Calculated properties

At the LAK on r²SCAN geometries level, an O atom (neighbours Ga at 2.12 Å (which has 5 O), In at 2.12 Å (6 O), In at 2.17 Å (5 O), In at 2.18 Å (4 O); 3.75 Å from the defect) at an O vacancy holding one H (charge 0; as H on metal; the missing O was bonded to 4 In; nearest metals In at 2.1 Å, In at 2.2 Å, In at 2.6 Å, In at 2.7 Å and Ga at 3.6 Å) in low-density a-InGaZnO4 model with ρ = 5.53 g·cm⁻³ (remark: not checked against measurements; a learned potential made the glass; this form is never the stable one in HSE06) shows a ¹⁷O isotropic hfcc of -37.7 MHz, a smallest-magnitude principal component of the oxygen-17 hyperfine interaction of -27.4 MHz, a ¹⁷O hyperfine tensor eigenvalue of second-largest magnitude of -27.6 MHz and a ¹⁷O hyperfine principal value (largest in magnitude) of -58.1 MHz.